DFT results

r2SCAN+rVV10 gives the Ni-Cu-Sn compound Ni3CuSn3 in Cm, #8 a near-Fermi-level density of states (DOS, window half-width ≈ 0.2 eV) of 0.504 states/eV per atom.

SG4 predicts that the Zr-Pt-Ga-Al compound Zr2Pt2GaAl in P-6m2, #187 ([1-100], [0001] shear strain component = +2.25%) has a near-Fermi-level density of states (DOS, window half-width ≈ 0.2 eV) of 0.545 states/eV per atom, an E_strained − E_unstrained of 1.065 meV atom⁻¹ and a shear stress of 0.969 GPa.

r2SCAN gives Ti3Sn in Cmcm (at 4 GPa) a near-Fermi-level density of states (DOS, window half-width ≈ 0.2 eV) of 0.846 states/eV per atom.

HSE06 gives Co2AlSn2 in P-3m1 a near-Fermi-level density of states (DOS, window half-width ≈ 0.2 eV) of 0.245 states/eV per atom.

r2SCAN+SOC predicts that the Mo-Fe-Au compound MoFe4Au in F-43m, #216 ((001) plane strained biaxially by +2%) (remark: doubtful: the result may owe much to the strain of another method's geometry) has a near-Fermi-level density of states (DOS, window half-width ≈ 0.2 eV) of 0.663 states/eV per atom and a maximum site-projected spin moment of 2.371 Bohr magnetons.

WC predicts that ScAs (scandium arsenide) in P6_3/mmc, #194 has a near-Fermi-level density of states (DOS, window half-width ≈ 0.2 eV) of 0.185 states/eV per atom and a mean Fermi velocity ⟨v_F⟩ of 4.794 10⁵ m/s.

PBEsol predicts that TiRuNi2Ge2 in P4mm has a near-Fermi-level density of states (DOS, window half-width ≈ 0.2 eV) of 1.105 states/eV per atom, an elastic constant C11 of 196.1 GPa, an elastic constant C12 of 204.8 GPa, an elastic constant C13 of 175.1 GPa, an elastic constant C33 of 247.7 GPa and an elastic constant C44 of 20.26 GPa.

WC predicts that the Ti-W compound TiW4 in I4/m, #87 has a near-Fermi-level density of states (DOS, window half-width ≈ 0.2 eV) of 0.566 states/eV per atom.